DFT results

Tl$_{3}$PO$_{4}$ (space group P6$_{3}$, hexagonal) | HSE06 with spin-orbit coupling | offset of the smallest direct gap above the band gap from the HSE06 hybrid functional with spin-orbit interaction: 0.20 eV | ΔE$_{valley}$ (VBM, HSE06): 0.000 meV
Pb$_{3}$Ga$_{4}$O$_{6}$(PO$_{4}$)$_{2}$ (space group P321, trigonal) | HSE06 with spin-orbit coupling | offset of the smallest direct gap above the band gap from the HSE06 hybrid functional with spin-orbit interaction: 0.33 eV | ΔE$_{valley}$ (VBM, HSE06): 24 meV
GaGe$_{3}$HTe$_{4}$ (space group P3m1, trigonal) | HSE06 with spin-orbit coupling | offset of the smallest direct gap above the band gap from the HSE06 hybrid functional with spin-orbit interaction: 0.49 eV | ΔE$_{valley}$ (VBM, HSE06): 0.000 meV
Tl$_{3}$SbO$_{3}$ (space group R3m, rhombohedral) | HSE06 with spin-orbit coupling | offset of the smallest direct gap above the band gap from the HSE06 hybrid functional with spin-orbit interaction: 0.79 eV | HSE06-calculated overall uniaxial share of spin polarisation at the valence band edge: 46 % | ΔE$_{valley}$ (VBM, HSE06): 0.000 meV
BrF$_{5}$ (space group Cmc2$_{1}$, orthorhombic) | HSE06 with spin-orbit coupling | offset of the smallest direct gap above the band gap from the HSE06 hybrid functional with spin-orbit interaction: 0.13 eV | ΔE$_{valley}$ (VBM, HSE06): 6 meV
PbHg$_{2}$SeS$_{2}$ (space group P1, triclinic) | HSE06 with spin-orbit coupling | offset of the smallest direct gap above the band gap from the HSE06 hybrid functional with spin-orbit interaction: 0.60 eV | ΔE$_{valley}$ (VBM, HSE06): 59 meV
BiInSe$_{3}$ (space group R3m, rhombohedral) | HSE06 with spin-orbit coupling | offset of the smallest direct gap above the band gap from the HSE06 hybrid functional with spin-orbit interaction: 0.19 eV | ΔE$_{valley}$ (VBM, HSE06): 104 meV
La2Bi3Te3I9 (space group Cm) | HSE06 with spin-orbit coupling | offset of the smallest direct gap above the band gap from the HSE06 hybrid functional with spin-orbit interaction: 0.03 eV